* M'-TaYO4, Sn on the Y site (Sn_{Y}), site fraction 1/4: LDA (remark: doubtful: it includes the strain energy of another functional's geometry) substitutional energy 7.47 eV
* In2MgSeSTe2 (P1, no. 1): mBEEF conduction-band effective mass 0.23 m_0
* GaMg2(10-10) surface (R32, no. 155), 9.2 Å slab: PBEsol workfunction 3.52 eV
* Al3In2P3As2(010) surface (Imm2, no. 44), 8.1 Å slab: r²SCAN ionization potential 5.36 eV
* PtNbSi (Pnma, no. 62), Zn on the Pt site (Zn_{Pt}), site fraction 1/8: PBEsol substitutional energy 1.43 eV
* AlMn (Pm-3m, no. 221): r²SCAN near-Fermi-level density of states (DOS, window half-width ≈ 0.4 eV) 0.508 states/eV per atom, spin polarization P close to the Fermi level -39.08 %, maximum site-projected spin moment 3.377 Bohr magnetons [expt.: AlMn (τ, P4/mmm): ordered moment 1.94 μB (for Mn)]
* SiBiTe3 (P-31m, no. 162), two-dimensional (2D) nanosheet, 1 layer thick: LDA formation energy -0.10 eV/atom
* Y2VIr3 (R-3m), neutral Y vacancy, 24-atom cell, from the pure elements: HSE06 (remark: doubtful: it includes the strain energy of another functional's geometry) defect formation enthalpy ΔHf 3.80 eV